Computed values

According to r2SCAN, GaAs–GaP alloy (50% GaP) doped with Be to 10^18.55 cm⁻³, grown at 800 °C, anion share 0.57 and a hydrogen partial pressure of 10^−1 bar, with a post-growth anneal at 550 °C (remark: in holes, at the solubility limit) has a base-10 logarithm of the doping limit per cm³ of 20.32.